crystal  symmetry  case  method  remark  net magnetic moment [μB/atom]
VPt7  I4/mmm, tetragonal  (100) face, 5.8 Å film  DFT (r2SCAN)  -  0.08
Sr2CoReO6  P21/c, monoclinic  (010) face, 5.5 Å film  DFT (r2SCAN)  not the ground state  0.40
La2FeSnO6  R-3, rhombohedral  (11-20) face, 11.6 Å film  r²SCAN+rVV10  not the ground state  0.50
Co8Ga  I4/mmm  (001) surface, 3.5 Å film  DFT (r2SCAN)  -  1.68
MnCo5  P4/mmm, tetragonal  (110) face, 6.9 Å film  DFT (PBEsol)  -  1.90
RhCoPt2  R-3m  (11-20) surface, 4.0 Å film  HSEsol  doubtful: the cells may be in different spin or electronic states, so their differences needn't come from the stated change  1.11
Cu2NiGeO5  C2/m, monoclinic  -  r²SCAN+rVV10  -  0.44
Pt6Ni5Si  Cmmm, orthorhombic  (010) face, 17.3 Å film  r²SCAN+rVV10  -  0.47
Co3PdNi6  P21/m, monoclinic  (010) face, 7.0 Å film  N12  -  0.91
CrCoP  Pnma  (001) surface, 13.1 Å film  DFT (r2SCAN)  doubtful  1.00
Mn3Au4  I4/mmm, tetragonal  (110) face, 7.0 Å film  DFT (r2SCAN)  not the ground state  1.93
FeCo2Al3  P4/mmm, tetragonal  (110) face, 6.0 Å film  DFT (PBEsol)  doubtful  0.37
Cs2MoOF5  I4mm, tetragonal  -  DFT (LDA)  -  0.11
Mn2FeAl3  P4/mmm  (101) surface, 5.4 Å film  hybrid DFT (HSE06)  -  1.74
NiGaF6  R-3, rhombohedral  (10-10) face, 5.6 Å film  DFT (PBEsol)  -  0.25
Fe3Co2Ni  P4mm, tetragonal  (110) face, 6.9 Å film  hybrid DFT (HSE06)  -  2.30
Ti3Co2Al  P4/mmm, tetragonal  (110) face, 4.0 Å film  DFT (PBEsol)  -  0.00
Rh3Sn4  -  (100)-oriented film, about 12 Å thick, with Co for the outermost Rh  WC  -  0.12
CdNiF4  Cmmm, orthorhombic  (100) face, 10.4 Å film  DFT (r2SCAN)  -  0.33
SrVAlS4  P4/nbm, tetragonal  -  SCAN  -  0.29
CoNi4Cu5  C2/m, monoclinic  -  DFT (r2SCAN)  -  0.37
Pt2NiAg  R-3m, rhombohedral  -  DFT (PBEsol)  -  0.27
NbCo3  -  (0001)-oriented film, about 14 Å thick  vdW-DF2  -  0.24
CoCu  R-3m, rhombohedral  (11-20) face, 6.2 Å film  DFT (PBEsol)  -  0.86